Simulation summary

3C-silicon carbide (F-43m, No. 216), carbon-site cobalt, charge state +2, 1 unpaired electron, off-center Co, resembling a vacancy-interstitial pair, phonon-carrier scattering neglected, defect concentration 1×10²⁰ cm⁻³ by r2SCAN + T-matrix and Boltzmann transport (remark: this method missed its lab check on dopants that give free carriers; leaves out scattering by the defect's spin or reorientation; rough, as a distortion around the defect is nearly unstable) => average mass-only phonon-defect scattering rate at 2 THz 0.20 ns⁻¹, average mass-only phonon-defect scattering rate at 3 THz 1.3 ns⁻¹, average mass-only phonon-defect scattering rate at 4 THz 5.5 ns⁻¹, average mass-only phonon-defect scattering rate at 6 THz 77 ns⁻¹, average mass-only phonon-defect scattering rate at 8 THz 130 ns⁻¹, average mass-only phonon-defect scattering rate at 12 THz 49 ns⁻¹
B4 zinc oxide, oxygen-site boron, q = +3, B relaxed off-site to a vacancy–interstitial-like geometry, no electron–phonon scattering, defect density 1e20 cm⁻³ by PBEsol (partly with r2SCAN force constants) + T-matrix and Boltzmann transport (remark: the same calculation in r2SCAN missed its lab check on dopants that give free carriers; from a small supercell, whose images affect the defect strongly; the longest shear waves are probably too slow; the force constants are rough) => average mass-only phonon-defect scattering rate at 0.5 THz 7.7e-05 ns⁻¹, average mass-only phonon-defect scattering rate at 1 THz 0.0011 ns⁻¹